{"formula": "Cu2MoO4", "sg": "Fddd", "case": "(110) surface", "xc": "r²SCAN+U", "remark": "perhaps lowered by a distortion", "surface energy [J/m2]": 0.31}
{"formula": "orthorhombic Fe6SiB2 (112) surface", "sg": "Immm", "xc": "r2SCAN", "surface energy [J/m2]": 2.31}
{"formula": "orthorhombic Cd4Te3S (122) surface", "sg": "Pmm2", "xc": "r²SCAN+rVV10", "surface energy [J/m2]": 0.39}
{"formula": "rhombohedral NbMo4 (02-21) surface", "sg": "R-3m", "xc": "r2SCAN", "surface energy [J/m2]": 3.19}
{"formula": "cubic AuSb (100) surface", "sg": "Fm-3m", "xc": "r²SCAN+rVV10", "surface energy [J/m2]": 0.68}
{"formula": "tetragonal NiZnAl4 (110) surface", "sg": "I41/amd", "case": "non-spin-polarized", "xc": "r2SCAN", "surface energy [J/m2]": 1.43}
{"formula": "orthorhombic Ga4AsP3 (010) surface", "sg": "Amm2", "xc": "r²SCAN+rVV10", "surface energy [J/m2]": 1.00}
{"formula": "orthorhombic Ti2AlSi3 (113) surface", "sg": "Amm2", "xc": "r2SCAN", "surface energy [J/m2]": 1.72}
{"formula": "SmPdGa", "sg": "Pnma", "case": "(210) surface", "xc": "r2SCAN", "surface energy [J/m2]": 1.18}
{"formula": "monoclinic MgBe2Te3 (33-1) surface", "sg": "Cc", "xc": "r²SCAN+rVV10", "surface energy [J/m2]": 0.49}
{"formula": "rhombohedral Ca4PdO6 (21-31) surface", "sg": "R-3c", "xc": "r2SCAN", "surface energy [J/m2]": 1.30}
{"formula": "tetragonal FeGa (101) surface", "sg": "P4/mmm", "xc": "r2SCAN", "surface energy [J/m2]": 1.22}
{"formula": "orthorhombic Fe5Co (131) surface", "sg": "Cmmm", "xc": "r2SCAN", "surface energy [J/m2]": 2.60}
{"formula": "monoclinic Ca2(O2)F2 (11-1) surface", "sg": "C2/m", "xc": "r2SCAN", "surface energy [J/m2]": 0.55}
{"formula": "MnPd12Bi3", "sg": "Im-3m", "case": "(211) surface", "xc": "r2SCAN", "surface energy [J/m2]": 1.27}
{"formula": "rhombohedral barium metatitanate (12-32) surface", "xc": "r2SCAN", "surface energy [J/m2]": 1.06}
{"formula": "orthorhombic SrCa2Zn2 (061) surface", "sg": "Cmmm", "xc": "r2SCAN", "surface energy [J/m2]": 0.58}
{"formula": "cubic TiTa3N4 (100) surface", "sg": "Pm-3m", "xc": "r2SCAN", "surface energy [J/m2]": 1.25}
{"formula": "monoclinic RaSc2F8 (11-1) surface", "sg": "C2/m", "xc": "r2SCAN", "remark": "may be polar", "surface energy [J/m2]": 1.16}
{"formula": "tetragonal Li2InAlTe4 (100) surface", "sg": "I-4", "xc": "r2SCAN", "surface energy [J/m2]": 0.46}
{"formula": "monoclinic Cu2HgSnSeS3 (20-1) surface", "sg": "Cm", "xc": "r2SCAN", "surface energy [J/m2]": 0.42}
{"formula": "tetragonal Pr4SnBi2 (100) surface", "sg": "I-42d", "xc": "r²SCAN+rVV10", "surface energy [J/m2]": 0.97}
{"formula": "orthorhombic Ca2PtO4 (120) surface", "sg": "Pbam", "xc": "r2SCAN", "surface energy [J/m2]": 1.64}
{"formula": "tetragonal Cu6ZnFe2Si3S12 (110) surface", "sg": "I-4", "xc": "r2SCAN", "surface energy [J/m2]": 0.71}
{"formula": "monoclinic Ga2Si2O7 (11-1) surface", "sg": "C2/c", "xc": "r²SCAN+rVV10", "surface energy [J/m2]": 1.02}
{"formula": "cubic Hf6Os7Al16 (100) surface", "sg": "Fm-3m", "xc": "r2SCAN", "surface energy [J/m2]": 2.08}
{"formula": "PbY2Te4", "sg": "Pnma", "case": "(001) surface", "xc": "r2SCAN", "surface energy [J/m2]": 0.24}
{"formula": "HoIrSi2", "sg": "Cmcm", "case": "(021) surface", "xc": "r2SCAN", "surface energy [J/m2]": 1.53}
{"formula": "Cu4TiTe4", "sg": "I-42m", "case": "(101) surface", "xc": "r2SCAN", "remark": "may be polar", "surface energy [J/m2]": 0.52}
{"formula": "orthorhombic NbPd2 (015) surface", "sg": "Immm", "xc": "r2SCAN", "surface energy [J/m2]": 2.23}
{"formula": "PbBi6O12", "sg": "R-3", "case": "(0001) surface", "xc": "r2SCAN", "remark": "perhaps lowered by a distortion", "surface energy [J/m2]": 0.34}
{"formula": "monoclinic GeTeS (100) surface", "sg": "P21/c", "xc": "r²SCAN+rVV10", "surface energy [J/m2]": 0.15}